Computed values

Calculations on a Se substitutional on C (site 2 of 2) in silver dicyanamide in #62 (1-in-16 replacement) with HSE (remark: doubtful: it includes the strain energy of another functional's geometry) yield a substitution energy E_sub of 2.40 eV.
With optB88-vdW, we obtain for a (11-20) slab of TiMoC (~8 Å thick) a theoretical bandgap energy of 0.00 eV.
Calculations on a nanosheet of MnTa2F12 in #2 (2-layer stack) with PBEsol+DMFT yield a theoretical bandgap energy of 4.45 eV.
Calculations on the (101) surface plane of Sc2HfP2 in #127 (12.7 Å thick film) with mBEEF yield a workfunction of 3.76 eV.
With GGA-PBEsol, we obtain for the (110) surface plane of Ag7Al3 in #25 (9.4 Å thick film) a workfunction of 4.56 eV.
With r²SCAN, we obtain for a neutral Zn-site vacancy in SrZn2InGa in #107 (25 atoms/cell) a DOS within ~0.4 eV of EF of 0.386 states/eV per atom.
Calculations on the (10-10) surface of MoCo2 in P63/mmc (4.0 Å film) with HSE yield a theoretical bandgap energy of 0.00 eV.
With r²SCAN, we obtain for a neutral Ti antisite on the Cu site in ordered Hf0.5Ti0.5CoCuAl in #115 (32-atom supercell, referenced to the pure elements) a defect formation energy of 0.28 eV.
Calculations on Au4In in I4/m with GGA-PBEsol yield an E_f of -0.11 eV/atom.
Calculations on a neutral Hf vacancy (site 3 of 3) in ScHf5N5 in P-1 (33-atom cell) with BEEF-vdW yield a DOS within ~0.4 eV of EF of 0.318 states/eV per atom.
Calculations on a neutral Sb-on-Ga antisite (site 2 of 4) in Ga8AsSb7 in P2 (32-atom cell) with HSE yield a theoretical maximum bandgap in the neighbourhood of the Fermi energy of 0.357 eV and a theoretical HOMO-LUMO gap of 0.000 eV.
Calculations on ordered Zn0.75Cd0.25S0.25Se0.5Te0.25 in #46 with MACE-MPA-0 (machine-learned potential) yield an E_f of -0.62 eV/atom.
With r²SCAN, we obtain for the (100) surface plane of Sr2In3Bi2 in #12 (11.2 Å thick film) a DOS within ~0.2 eV of EF of 0.440 states/eV per atom.
With GGA-PBEsol, we obtain for a (110) slab of ZnAl3 (~8 Å thick ({100} of the parent cubic lattice), outermost Al replaced by Cd) (remark: doubtful) a workfunction of 4.30 eV.
With PET-OMat-S (machine-learned potential), we obtain for Y substituting for Hf in HfVMn4 in F-43m (1 in 4) a substitution energy E_sub of 1.59 eV.
With optB88-vdW, we obtain for WGeAs in #12 (remark: doubtful: it includes the strain energy of another functional's geometry) an E_f of 0.08 eV/atom.